First-principles data

| Compound | Case | Theory | Remark | Result |
|---|---|---|---|---|
| the aqueous equilibrium [Al(H2O)6]³⁺ + H2P2O7²⁻ ⇌ [Al(H2P2O7)(H2O)5]⁺ + H2O | ligand, in any protonation state: pyrophosphate | ωB97M-V/SMD//B3LYP-D4 with 12 explicit outer waters plus a DLPNO-CCSD(T) correction found without them | the same calculation in ωB97M-V/SMD missed its lab check; the method's mean absolute error on like measurements is 2.3 log units | log10 K_assoc at T = 25 °C 2.9 |
| the aqueous equilibrium [Ru(H2O)6]²⁺ + C5H7O2⁻ ⇌ [Ru(C5H7O2)(H2O)4]⁺ + 2 H2O | ligand, in any protonation state: acetylacetonate | r2SCAN-D4/SMD//B3LYP-D4 with no outer waters | the same calculation in ωB97M-V/SMD missed its lab check; the method's mean absolute error on like measurements is 8.8 log units; a structure keeps a stray imaginary mode | log10 K_assoc at T = 25 °C 23.2 |
| [Y(H2O)8]³⁺(aq) + NO3⁻(aq) ⇌ [Y(NO3)(H2O)7]²⁺(aq) + H2O | ligand, in any protonation state: nitrate | PBE0-D3(BJ)/SMD//B3LYP-D4 with 12 explicit outer waters | the same calculation in ωB97M-V/SMD missed its lab check; the method's mean absolute error on like measurements is 2.2 log units | log10 K_assoc at T = 25 °C 3.8 |
| aqueous ligand exchange [CoF(H2O)5]²⁺ + F⁻ → [CoF2(H2O)4]⁺ + H2O | - | DLPNO-CCSD(T)/CBS//B3LYP-D4 plus ωB97M-V/SMD solvation with no outer waters | the same calculation in ωB97M-V/SMD missed its lab check; the method's mean absolute error on like measurements is 9.5 log units | log10 K_assoc at T = 25 °C 20.3 |
| aqueous-phase ligand substitution step [Pb(H2O)6]²⁺ + NH2OH ⇄ [Pb(NH2OH)(H2O)5]²⁺ + H2O | ligand, in any protonation state: hydroxylamine | DLPNO-CCSD(T)/CBS//B3LYP-D4 plus ωB97M-V/SMD solvation with no outer waters | the same calculation in ωB97M-V/SMD missed its lab check; the method's mean absolute error on like measurements is 9.5 log units | log10 K_assoc at T = 25 °C 0.7 |
| reaction [Cr(H2O)6]³⁺ + C2H4NO2⁻ ⇌ [Cr(C2H4NO2)(H2O)4]²⁺ + 2 H2O in aqueous solution | ligand, in any protonation state: glycinate | ωB97M-V/SMD//B3LYP-D4 with 12 explicit outer waters | this method missed its lab check; the method's mean absolute error on like measurements is 1.8 log units | log10 K_assoc at T = 25 °C 10.9; ΔG°_rxn(25 °C) -62.4 kJ/mol |
| conversion of aqueous [Fe(H2O)6]²⁺ to [Fe(CH2N5)(H2O)5]⁺ by uptake of CH2N5⁻ and loss of H2O | ligand, in any protonation state: 5-aminotetrazolate | r2SCAN-D4/SMD//B3LYP-D4 with 12 explicit outer waters | the same calculation in ωB97M-V/SMD missed its lab check; the method's mean absolute error on like measurements is 1.9 log units | log10 K_assoc at T = 25 °C 4.5 |
| formation of [Cd(C2H7NO)(H2O)4]²⁺ from [Cd(H2O)7]²⁺ and C2H7NO with release of 3 H2O in aqueous solution | ligand, in any protonation state: ethanolamine | DLPNO-CCSD(T)/CBS//B3LYP-D4 plus ωB97M-V/SMD solvation with no outer waters | the same calculation in ωB97M-V/SMD missed its lab check; the method's mean absolute error on like measurements is 9.5 log units | log10 K_assoc at T = 25 °C 8.4 |
| the aqueous equilibrium [Fe(H2O)6]³⁺ + C7H3NO4²⁻ ⇌ [Fe(C7H3NO4)(H2O)3]⁺ + 3 H2O | ligand, in any protonation state: dipicolinate | ωB97M-V/C-PCM//B3LYP-D4 with no outer waters | the same calculation in ωB97M-V/SMD missed its lab check | log10 K_assoc at T = 25 °C 46.9 |
| the aqueous equilibrium [CoCl2(H2O)4]⁺ + Cl⁻ ⇌ [CoCl3(H2O)3] + H2O | - | ωB97M-V/SMD//B3LYP-D4 with no outer waters | this method missed its lab check; the method's mean absolute error on like measurements is 8.1 log units; a closed shell was kept, though an open one is lower | log10 K_assoc at T = 25 °C 9.4; ΔG°_rxn(25 °C) -53.4 kJ/mol |
| the aqueous equilibrium [Ce(H2O)9]⁴⁺ + C2H4NO2⁻ ⇌ [Ce(C2H5NO2)(OH)(H2O)5]³⁺ + 3 H2O | ligand, in any protonation state: glycinate | PBE0-D3(BJ)/SMD//B3LYP-D4 with no outer waters | the same calculation in ωB97M-V/SMD missed its lab check; the method's mean absolute error on like measurements is 8.8 log units | log10 K_assoc at T = 25 °C 29.4 |
| ligand substitution [Ru(H2O)6]³⁺ + C8H4O4²⁻ → [Ru(C8H5O4)(OH)(H2O)4]⁺ + H2O in water | ligand, in any protonation state: phthalate | PBE0-D3(BJ)/SMD//B3LYP-D4 with no outer waters | the same calculation in ωB97M-V/SMD missed its lab check; the method's mean absolute error on like measurements is 8.8 log units | log10 K_assoc at T = 25 °C 26.0 |
| aqueous-phase conversion of [Ga(H2O)6]³⁺ to [Ga(C2H6O2)(H2O)4]³⁺ by uptake of neutral C2H6O2 and loss of 2 H2O | ligand, in any protonation state: ethylene glycol | ωB97M-V/C-PCM//B3LYP-D4 with no outer waters | the same calculation in ωB97M-V/SMD missed its lab check | log10 K_assoc at T = 25 °C -0.1 |
| [Cr(H2O)6]³⁺(aq) + CH2N5⁻(aq) ⇌ [Cr(CH3N5)(OH)(H2O)4]²⁺(aq) + H2O | ligand, in any protonation state: 5-aminotetrazolate | r2SCAN-D4/SMD//B3LYP-D4 with no outer waters | the same calculation in ωB97M-V/SMD missed its lab check; the method's mean absolute error on like measurements is 8.8 log units | log10 K_assoc at T = 25 °C 18.2 |
| the aqueous equilibrium [Co(H2O)6]²⁺ + C2H3N3 ⇌ [Co(C2H3N3)(H2O)5]²⁺ + H2O | ligand, in any protonation state: 1,2,4-triazole | ωB97M-V/SMD//B3LYP-D4 with 12 explicit outer waters | this method missed its lab check; the method's mean absolute error on like measurements is 1.8 log units | log10 K_assoc at T = 25 °C 2.8; ΔG°_rxn(25 °C) -16.2 kJ/mol |
| complexation reaction [PdCl2(H2O)2] + Cl⁻ ⇌ [PdCl3(H2O)]⁻ + H2O in aqueous solution | - | DLPNO-CCSD(T)/CBS//B3LYP-D4 plus ωB97M-V/SMD solvation with no outer waters | the same calculation in ωB97M-V/SMD missed its lab check; the method's mean absolute error on like measurements is 9.5 log units | log10 K_assoc at T = 25 °C 10.5 |
| the aqueous equilibrium [Ce(C2H4NO2)(H2O)7]²⁺ + C2H4NO2⁻ ⇌ [Ce(C2H4NO2)2(H2O)5]⁺ + 2 H2O | ligand, in any protonation state: glycinate | r2SCAN-D4/SMD//B3LYP-D4 with no outer waters | the same calculation in ωB97M-V/SMD missed its lab check; the method's mean absolute error on like measurements is 8.8 log units; Ce's f orbital was held fixed, which can move it by several kJ/mol | log10 K_assoc at T = 25 °C 7.6 |
| [Y(H2O)8]³⁺(aq) + H3SiO4⁻(aq) ⇌ [Y(H3SiO4)(H2O)7]²⁺(aq) + H2O | ligand, in any protonation state: silicate | ωB97M-V/SMD//B3LYP-D4 with 12 explicit outer waters | this method missed its lab check; the method's mean absolute error on like measurements is 1.8 log units | log10 K_assoc at T = 25 °C 3.0; ΔG°_rxn(25 °C) -17.0 kJ/mol |
| the aqueous equilibrium [Sr(H2O)9]²⁺ + C2O4²⁻ ⇌ [Sr(C2O4)(H2O)6] + 3 H2O | ligand, in any protonation state: oxalate | r2SCAN-D4/SMD//B3LYP-D4 with 12 explicit outer waters | the same calculation in ωB97M-V/SMD missed its lab check; the method's mean absolute error on like measurements is 1.9 log units | log10 K_assoc at T = 25 °C 3.5 |
| conversion of [Cu(C3H4N2)(OH)] to [Cu(C3H3N2)2]⁻ in water by uptake of one C3H3N2⁻ anion and loss of H2O | ligand, in any protonation state: imidazole | DLPNO-CCSD(T)/CBS//B3LYP-D4 plus ωB97M-V/SMD solvation with no outer waters | the same calculation in ωB97M-V/SMD missed its lab check; the method's mean absolute error on like measurements is 9.5 log units | log10 K_assoc at T = 25 °C 8.0 |
| [Fe(H2O)6]^3+ + C6H5N3 <=> [Fe(C6H5N3)(H2O)5]^3+ + H2O (aqueous) | ligand, in any protonation state: benzotriazole | PBE0-D3(BJ)/SMD//B3LYP-D4 with 12 explicit outer waters | the same calculation in ωB97M-V/SMD missed its lab check; the method's mean absolute error on like measurements is 2.2 log units | log10 K_assoc at T = 25 °C 0.0 |
| aqueous equilibrium [SnF3]⁻ + F⁻ ⇌ [SnF4]²⁻ | - | ωB97M-V/SMD//B3LYP-D4 with 12 explicit outer waters plus a DLPNO-CCSD(T) correction found without them | the same calculation in ωB97M-V/SMD missed its lab check; the method's mean absolute error on like measurements is 2.3 log units | log10 K_assoc at T = 25 °C -1.5 |
| [Ru(NH3)5(H2O)]^3+ + NH3 <=> [Ru(NH3)6]^3+ + H2O (aqueous) | - | LC-ωPBE-D3(BJ)/SMD//B3LYP-D4 with no outer waters | the same calculation in ωB97M-V/SMD missed its lab check; the method's mean absolute error on like measurements is 8.8 log units | log10 K_assoc at T = 25 °C 8.6 |
| complexation equilibrium [Zn(C2O4)(H2O)4](aq) + C2O4²⁻(aq) ⇌ [Zn(C2O4)2(H2O)]²⁻(aq) + 3 H2O | ligand, in any protonation state: oxalate | PBE0-D3(BJ)/SMD//B3LYP-D4 with 12 explicit outer waters | the same calculation in ωB97M-V/SMD missed its lab check; the method's mean absolute error on like measurements is 2.2 log units | log10 K_assoc at T = 25 °C 5.6 |
| binding of C3H2O4²⁻ to [Ru(H2O)6]³⁺ in water to give [Ru(C3H2O4)(H2O)4]⁺ and 2 H2O | ligand, in any protonation state: malonate | ωB97M-V/SMD//B3LYP-D4 with 12 explicit outer waters | this method missed its lab check; the method's mean absolute error on like measurements is 1.8 log units | log10 K_assoc at T = 25 °C 12.9; ΔG°_rxn(25 °C) -73.4 kJ/mol |
| the aqueous equilibrium [Ga(H2O)6]³⁺ + C3H5O3⁻ ⇌ [Ga(C3H5O3)(H2O)4]²⁺ + 2 H2O | ligand, in any protonation state: L-lactate | PBE0-D3(BJ)/SMD//B3LYP-D4 with no outer waters | the same calculation in ωB97M-V/SMD missed its lab check; the method's mean absolute error on like measurements is 8.8 log units | log10 K_assoc at T = 25 °C 12.8 |
| the aqueous equilibrium [Hg(NH3)(H2O)5]²⁺ + NH3 ⇌ [Hg(NH3)2(H2O)3]²⁺ + 2 H2O | - | DLPNO-CCSD(T)/CBS//B3LYP-D4 plus ωB97M-V/SMD solvation with no outer waters | the same calculation in ωB97M-V/SMD missed its lab check; the method's mean absolute error on like measurements is 9.5 log units | log10 K_assoc at T = 25 °C 14.6 |
| [Ir(H2O)6]^3+ + NH2OH <=> [Ir(NH2OH)(H2O)5]^3+ + H2O (aqueous) | ligand, in any protonation state: hydroxylamine | ωB97M-V/C-PCM//B3LYP-D4 with no outer waters | the same calculation in ωB97M-V/SMD missed its lab check | log10 K_assoc at T = 25 °C 13.7 |
| binding of Cl⁻ to [ZrCl2(H2O)6]²⁺ in water to give [ZrCl3(H2O)4]⁺ and 2 H2O | - | r2SCAN-D4/SMD//B3LYP-D4 with no outer waters | the same calculation in ωB97M-V/SMD missed its lab check; the method's mean absolute error on like measurements is 8.8 log units | log10 K_assoc at T = 25 °C 10.5 |
| Cu(H2O)4+ + CH4N2S = Cu(CH4N2S)(H2O)3+ + H2O (aqueous) | ligand, in any protonation state: thiourea | LC-ωPBE-D3(BJ)/SMD//B3LYP-D4 with no outer waters | the same calculation in ωB97M-V/SMD missed its lab check; the method's mean absolute error on like measurements is 8.8 log units | log10 K_assoc at T = 25 °C 9.5 |
| aqueous-phase ligand substitution step [Ni(NH3)(H2O)5]²⁺ + NH3 ⇄ [Ni(NH3)2(H2O)4]²⁺ + H2O | - | PBE0-D3(BJ)/SMD//B3LYP-D4 with no outer waters | the same calculation in ωB97M-V/SMD missed its lab check; the method's mean absolute error on like measurements is 8.8 log units | log10 K_assoc at T = 25 °C 5.8 |
| complexation reaction [NiCl2(H2O)4] + Cl⁻ ⇌ [NiCl3(H2O)3]⁻ + H2O in aqueous solution | - | ωB97M-V/SMD//B3LYP-D4 with no outer waters | this method missed its lab check; the method's mean absolute error on like measurements is 8.1 log units | log10 K_assoc at T = 25 °C 3.2; ΔG°_rxn(25 °C) -18.0 kJ/mol |